Co [P63/mmc], N_i diffusion, ferromagnetic, in the fastest direction, within the (001) plane
functional: r2SCAN + harmonic transition-state theory on rescaled RPBE geometries and vibrations
remark: the same calculation in RPBE missed its lab check on diffusivities; this functional tends to overestimate metals' moments
log10 of the diffusion coefficient in m²/s at 100 °C: -24.6
log10 of the diffusion coefficient in m²/s at 400 °C: -16.4
log10 of the diffusion coefficient in m²/s at 800 °C: -12.6
diffusion Ea (local Arrhenius slope, 400 °C): 1.36 eV
log10 of the diffusion pre-exponential factor D0 (m²/s) at 400 °C: -6.2

Ir [Fm-3m], Cl_i diffusion
functional: r2SCAN + harmonic transition-state theory
remark: not checked against measurements; the small cell strains the interstitial, raising its energy; the small cell strains the saddle, raising its energy; most of the impurity would be trapped at vacancies, so a measured diffusivity would be lower
log10 of the diffusion coefficient in m²/s at 100 °C: -34.6
log10 of the diffusion coefficient in m²/s at 400 °C: -22.0
log10 of the diffusion coefficient in m²/s at 800 °C: -16.1
diffusion Ea (local Arrhenius slope, 400 °C): 2.10 eV
log10 of the diffusion pre-exponential factor D0 (m²/s) at 400 °C: -6.3